1. wurtzite-structure GaN with 33.3% of its cation sites occupied by Gd, unstressed single-domain crystal, disorder represented by a single Ga32Gd16N48 quasirandom cell: r²SCAN (remark: not checked against measurements) elastic stiffness C11 224 GPa, elastic stiffness C12 119 GPa, elastic stiffness C13 113 GPa, elastic stiffness C33 222 GPa, elastic stiffness C44 57 GPa
2. polar orthorhombic (Pca21) ZrO2 with Ce on 6.25% of the cation sites, (001) film at +3% biaxial strain, one quasi-random Zr30Ce2O64 cell, single domain, axis 1 the long one and 3 along the polarization as counted from fluorite: r²SCAN (remark: not checked against measurements) elastic stiffness C11 90 GPa, elastic stiffness C22 321 GPa, elastic stiffness C33 318 GPa, elastic stiffness C23 95 GPa, elastic stiffness C13 22 GPa, elastic stiffness C12 2 GPa
3. Pca2₁ Hf0.5Zr0.5O2 with 3.12% Mn on cation sites, compensated by vacancies on 1.56% of O sites, fully relaxed (zero stress), one Zr16Hf15MnO63 SQS realization, single ferroelectric domain, Voigt axes 1 ∥ long lattice vector and 3 ∥ P counted from fluorite: HSE06 (remark: not checked against measurements) elastic stiffness C11 352 GPa, elastic stiffness C22 397 GPa, elastic stiffness C33 398 GPa, elastic stiffness C23 130 GPa, elastic stiffness C13 104 GPa, elastic stiffness C12 135 GPa
4. Y- and Ta-codoped o-Hf0.5Zr0.5O2 (Pca2₁), Y at 3.12% and Ta at 3.12% of the cation sublattice, fully relaxed (zero stress), one Hf15Zr15YTaO64 SQS realization, single ferroelectric domain, Voigt axes 1 ∥ long lattice vector and 3 ∥ P counted from fluorite: HSE06 (remark: not checked against measurements) elastic stiffness C11 354 GPa, elastic stiffness C22 409 GPa, elastic stiffness C33 399 GPa, elastic stiffness C23 131 GPa, elastic stiffness C13 100 GPa, elastic stiffness C12 136 GPa